Computed values

formula  system  functional  remark  result
B at the Σ11 (113)[1-10] symmetric tilt grain boundary in bcc Mo  interstitial, 3.04 solute atoms per nm²  PBEsol + Landauer transport  the same calculation in r2SCAN missed its lab check on pure metals' clean boundaries; may not be converged  specific resistance added to the clean boundary's 0.062 fΩ m²; specific resistance 0.879 fΩ m²; mean electron reflection probability 52.5 %; Landauer conductance per area 0.5975 ×10¹⁵ S/m²
C_i at the asymmetric 64° GB (8 -9 1 12)/(3 2 -5 -18), hcp Ru  rank 3 among 106 sites, lowest MLIP energy first, solute density 0.8 nm⁻²  r2SCAN + Landauer transport  this method missed its lab check on pure metals' clean boundaries  specific resistance added to the clean boundary's -0.010 fΩ m²; specific resistance 0.682 fΩ m²; mean electron reflection probability (incident from the (8 -9 1 12) grain) 53.1 %; mean electron reflection probability (incident from the (3 2 -5 -18) grain) 55.0 %; Landauer conductance per area 0.7929 ×10¹⁵ S/m²